First-principles data

We ran vdW-DF3-opt1 on a Pb(In) center in AuCu4In (space group F-43m) (1 in 4) and found that its density of states N(E) averaged over approximately EF ± 0.4 eV is 0.344 states/eV per atom.
When a film, in (100) orientation, of CeCu2Si2 (about 8 Å thick, with Nd for the outermost Ce) is calculated with DFT (PBEsol), the mean NN distance is 2.472 Å, the thickness excluding van der Waals radii is 6.193 Å and the first-neighbor distance from a substitutional site to the film's host atoms is 3.086 Å.
We ran DFT (LDA) on a neutral v(In) center (site 3 of 5) in In5GaSe4S2 (space group P3m1) (36-atom cell, from the pure elements) (remark: doubtful: it includes the strain energy of another functional's geometry) and found that its defect formation energy is 2.6 eV.
When a Sb3Te2(10-11) slab (space group R-3m) (10.9 Å film) is calculated with DFT (r2SCAN), the electron work function is 4.9 eV.